Compound	Symmetry	System	Theory	Remark	Result
ScV4Al8	I4/mmm	Si_Al (10-fold site), on 1 of 16 sublattice sites	DFT-LDA	-	DOS near EF (about ±0.4 eV) 0.685 states/eV per atom
MgGa12	Im-3	neutral V_Mg, supercell size: 52 atoms	DFT (PBEsol)	-	DOS near EF (about ±0.4 eV) 0.382 states/eV per atom
Sc6BSe5	C2/m	neutral Se_i, supercell size: 36 atoms	r2SCAN+D3(BJ)-ATM	-	DOS near EF (about ±0.4 eV) 0.383 states/eV per atom
Sc2PAs	R-3m	N_P, on 1 of 13 sublattice sites	r2SCAN meta-GGA	-	DOS near EF (about ±0.4 eV) 0.127 states/eV per atom
Pd5Sn	C2/m	In_Pd (site 3 of 3), on 1 of 30 sublattice sites	HSE06 hybrid DFT	-	DOS near EF (about ±0.4 eV) 0.368 states/eV per atom
Y3Mg2Ga	C2/m	-	HSE06 hybrid DFT	-	DOS near EF (about ±0.4 eV) 0.640 states/eV per atom
Co3Cu2Al2	R3m	Ir_Co (site 1 of 3), x_Ir = 16.7%	DFT (PBEsol)	-	DOS near EF (about ±0.4 eV) 0.852 states/eV per atom; spin polarization near EF -36.42 %; total magnetic moment per cell 6.838 Bohr magnetons; maximum site-projected spin moment 1.730 Bohr magnetons
TiNi2ZnAl4	I4/mmm	Mo_Ti, on 1 of 4 sublattice sites	HSEsol	-	DOS near EF (about ±0.4 eV) 0.245 states/eV per atom
Fe4Co3Ni	Pmmm	neutral V_Co (8-fold site), supercell size: 32 atoms	optB88-vdW	-	DOS near EF (about ±0.4 eV) 0.996 states/eV per atom; spin polarization near EF -66.51 %; total magnetic moment per cell 63.9 Bohr magnetons; maximum site-projected spin moment 2.694 Bohr magnetons
NiCu3O6	Cmmm	-	DFT (PBEsol)	-	DOS near EF (about ±0.4 eV) 0.715 states/eV per atom; spin polarization near EF -5.77 %; maximum site-projected spin moment 0.540 Bohr magnetons
Fe9CoPt2	P4/mmm	Ag_Fe (site 3 of 4), on 1 of 18 sublattice sites	r2SCAN meta-GGA	-	DOS near EF (about ±0.4 eV) 0.546 states/eV per atom; spin polarization near EF -53.75 %; total magnetic moment per cell 53.52 Bohr magnetons; maximum site-projected spin moment 3.082 Bohr magnetons
tetra-auricupride (AuCu)	-	Ag_Au, on 1 of 16 sublattice sites	optB88-vdW	-	DOS near EF (about ±0.4 eV) 0.278 states/eV per atom
SrLaAs2O8	I-4	Pb_As (site 1 of 2), on 1 of 4 sublattice sites	OFR2	-	DOS near EF (about ±0.4 eV) 0.847 states/eV per atom
Sr3CaAl8	R3m	-	r2SCAN meta-GGA	-	DOS near EF (about ±0.4 eV) 0.500 states/eV per atom
Sn4GeSi9	Cm	neutral V_Sn (site 4 of 4), supercell size: 42 atoms	HSE12s	doubtful: a label or description may not fit the structure that was computed	DOS near EF (about ±0.4 eV) 0.121 states/eV per atom
Cu7Si	Immm	-	HSE06 hybrid DFT	-	DOS near EF (about ±0.4 eV) 0.200 states/eV per atom
TaNbN	P-3m1	Zr substituting for Nb, 1 in 8	DFT (PBEsol)	-	DOS near EF (about ±0.4 eV) 0.401 states/eV per atom
Ge3Sb2SeTe5	Cm	-	vdW-DF-cx	doubtful	DOS near EF (about ±0.4 eV) 0.273 states/eV per atom
Ni3Pb	Pm-3m	-	optPBE-vdW	doubtful: the average over energy may be far from the value at the Fermi level itself, and can even change the other way	DOS near EF (about ±0.4 eV) 0.924 states/eV per atom
Fe3PtNi4	I4/mmm	Co_Pt, on 1 of 4 sublattice sites	DFT (PBEsol)	-	DOS near EF (about ±0.4 eV) 0.814 states/eV per atom; spin polarization near EF -50.77 %; total magnetic moment per cell 46.48 Bohr magnetons; maximum site-projected spin moment 2.810 Bohr magnetons
MnCo2Al4	R-3m	Hf_Mn, on 1 of 6 sublattice sites	r2SCAN+rVV10	-	DOS near EF (about ±0.4 eV) 0.415 states/eV per atom; spin polarization near EF -4.36 %; total magnetic moment per cell 3.268 Bohr magnetons; maximum site-projected spin moment 3.360 Bohr magnetons
MgScNi	P4/mmm	neutral V_Sc, supercell size: 24 atoms	DFT (PBEsol)	-	DOS near EF (about ±0.4 eV) 0.635 states/eV per atom
Co7Ag	P1	Cd substituting for Ag, 1 in 4	DFT (PBEsol)	-	DOS near EF (about ±0.4 eV) 1.007 states/eV per atom; spin polarization near EF -59.28 %; total magnetic moment per cell 44.26 Bohr magnetons; maximum site-projected spin moment 1.658 Bohr magnetons
Ni6Au2Sn9Pb3	Pm	-	DFT (PBEsol)	-	DOS near EF (about ±0.4 eV) 0.414 states/eV per atom; mixing energy relative to Ni3AuSn6 and Ni3AuPb6 in the R-3m structure 12.55 meV per atom